Computed values

compound	symmetry	system	method	remark	phonon-limited resistivity at 300 K [μΩ cm]	measured
Ag3Al	Pmm2	lattice parameters set to Ag3In values	PBEsol	doubtful: the cells may differ in a second way, such as a distortion that only some of them made, so their differences needn't come from the stated change	8.7	unstrained Ag3Al (P4332): resistivity = 36.4 μΩ cm (298 K, printed as conductivity)
tricopper germanide	P63/mmc	-	r²SCAN	-	7.6	-
ScPt7	Fm-3m	-	r²SCAN	-	13.5	-
CuNbAl2	P4/mmm	-	r²SCAN	-	7.8	-
ZrCu6Al	P4/mmm	lattice parameters set to ZrNi6Al values	PBEsol	-	36.3	-
Mg5InZn	P4/mmm	-	r²SCAN	-	6.9	-
Ru2IrNi2Al5	P4mm	+3% uniaxial strain along [100]	PBEsol	-	13.3	-
NbMoSi	P-62m	-	PBEsol	-	65.2	-
ScZr3N4	Pm-3m	-	PBEsol	-	10.8	-
PdNi4Zn5	P4/mmm	-	PBEsol	-	4.4	-
TiW5Sb2	P-4m2	-	r²SCAN	-	24.4	-
Ti4CN3	Pmmm	-	PBEsol	-	15.1	-
omega-phase titanium	-	-	PBEsol	-	50.1	Ti (P63/mmc): resistivity = 43 μΩ cm (295 K, bulk pure metal)
La2Rh	Pnnm	-	r²SCAN	-	102.5	-
TaNiSi	F-43m	under biaxial strain of -1% in the (001) plane	r²SCAN	doubtful	71.1	-
Y3PdCu2	P4/mmm	-	r²SCAN	-	25.7	-
HfScB4	P6/mmm	(2+2) SL	PBEsol	-	11.1	-
MoCo2B2	I4/mmm	-	r²SCAN	-	19.7	-
ordered Hf2Ge0.5Si0.5	I422	-	PBEsol	-	22.6	-
ScNi5Al4	P4/mmm	-	PBEsol	-	9.7	-
NbWRuC3	Cm	-	PBEsol	-	35.4	-
PdCuSb2	P-3m1	-	PBEsol	-	12.1	-
CuAl3	P2/c	-	PBEsol	-	5.3	-
LaCuIn3	I4mm	-	r²SCAN	-	21.2	-
RuCuZn2	P4/mmm	-	PBEsol	-	7.6	-
ScRhAg2	I4/mmm	-	r²SCAN	-	12.6	-
SrZn2Al2	I4/mmm	-	PBEsol	-	10.0	-
TaIr3	P63/mmc	lattice parameters set to TaNi3 values	r²SCAN	-	4.0	-
Zr2Ru3IrSi3	Amm2	-	PBEsol	-	79.1	-
AgCu2Sn	I-4m2	-	r²SCAN	-	7.9	-
ordered Sr0.5Ca1.5Li	P4mm	-	r²SCAN	-	11.6	-
TaNb2Si3C6	P3m1	-	PBEsol	-	101.1	-